1. Ca-Zn-Ga compound CaZn2Ga3 in P6/mmm: HSE12+SOC calculated VBM–CBM gap 0.00 eV